DFT (r2SCAN) predicts that the (221) L12 Fe3Ge surface has a surface energy γ of 1.97 J/m². DFT (r2SCAN) gives TaHfP2 (Imm2) a ΔEf of -1.10 eV per atom. r2SCAN+rVV10 gives Mo2In3Cd2S4 (P-3m1) a volume per atom of 20.9 Å³ per atom. DFT (r2SCAN) predicts that Pd2MgDy2 (P4/mbm) has a lowest principal value of ρe-ph at 300 K from the r2SCAN functional of 31.39 μΩ·cm, a maximum-to-minimum directional resistivity ratio from the r²SCAN functional of 1.75, an electrical resistivity due to phonon scattering at 77 K, calculated with Ziman's formula and the r2SCAN functional of 7.59 μΩ·cm, a phonon-limited temperature coefficient of resistivity α (r2SCAN, 300 K) of 0.345 % per K, an electron mean free time in the Drude model at 300 K of 8.5 fs and a r2SCAN plasma frequency of 3.95 eV. Boltzmann equation in r2SCAN, with Mg's mass set to 9 predicts that Zn3MgS4 (P-43m) (temperature: 300, mass of: Mg, mass: 9.0) has an average lattice thermal conductivity at 300 K (BTE, r2SCAN) with the atomic mass of one element changed of 17.06 W/(m K), a largest principal value of the r2SCAN BTE lattice thermal conductivity tensor at 300 K with the mass of one element artificially altered of 17.06 W/(m K), a lattice thermal conductivity along the least conductive direction at 300 K (BTE, r2SCAN, one element's atomic mass modified) of 17.06 W/(m K), a lattice thermal conductivity anisotropy κ_max/κ_min at 300 K with one element's mass changed (BTE, r2SCAN) of 1.00, an isotopically pure average lattice thermal conductivity at 300 K (r2SCAN, BTE, one element's mass changed) of 17.88 W/(m K) and a mean phonon Γ/ω at 300 K (r2SCAN BTE, atomic mass of one species altered) of 1.16 %. r2SCAN+U gives TaFeCdCaO6 (R3) a highest magnetic moment on any atom of 4.02 Bohr magnetons, a net magnetization of 0.00 T and an energetic preference for ferromagnetism over the lowest-lying alternative ordering of -17 meV per magnetic atom. r2SCAN+rVV10 gives the (1-42) Ga4Zn3CuBa16N16 surface (P-1) an ionisation energy of 2.08 eV. HSE06 with spin-orbit coupling where it matters, averaged at 300 K, over all directions predicts that InS (P31m) (carriers: holes) has a HSE06 mean hole effective mass mh* of 1.07 m0. DFT (r2SCAN) gives Sn7Pt2Bi2Tm9SmGe2SiO42 (C2/m) a volume per atom of 12.0 Å³ per atom. DFT (r2SCAN) predicts that Li4PdH4 (I4/m) has a volumetric mass density of 2.86 g/cm³, a cohesive energy per atom of 2.58 eV per atom and a DOS at the Fermi level of 0.158 per eV per atom. DFT (r2SCAN) gives a (210) slab of frohbergite (FeTe2) (NM calculation) a surface energy γ of 1.04 J/m². DFT (r2SCAN) predicts that V2MoSe (P4/nmm) (remark: the magnetic order is undecided) has a highest magnetic moment on any atom of 0.59 Bohr magnetons, a net magnetization of 0.08 T, a spin polarization ratio at the Fermi energy (absolute value) of 50 % and an energetic preference for ferromagnetism over the lowest-lying alternative ordering of 1 meV per magnetic atom. Eliashberg theory (on r2SCAN's linear response, with PBEsol's spin-orbit correction) predicts that SnNb2Ta (Ama2) (spin-orbit: if heavy) has a superconducting coherence length in the clean limit of 7 nm, a spread of the SC gap Δ(k) over the FS (r2SCAN, incl. any SOC correction) of 36 % and a product λ⟨ω²⟩ of EPC constant and mean square phonon frequency in r2SCAN, with any SOC correction of 346 meV². DFT (r2SCAN) gives V5S8 (C2/m) a reflectance at a wavelength of 58.4 nm from time-dependent density functional theory of 20.7 %, a reflectance at a wavelength of 30.4 nm from time-dependent density functional theory of 0.10 %, an inverse absorption coefficient α⁻¹ at 58.4 nm from time-dependent density functional theory of 10.4 nm and an inverse absorption coefficient α⁻¹ at 30.4 nm from time-dependent density functional theory of 74.7 nm. DFT (r2SCAN) predicts that Hf5Ge3N (P6_3/mcm) has a volume per atom of 16.7 Å³ per atom. DFT (r2SCAN) gives CaScB3O7 (Cmm2) (temperature: 300) a lattice thermal conductivity along the c axis at 300 K (BTE, r2SCAN) of 12.61 W/(m K).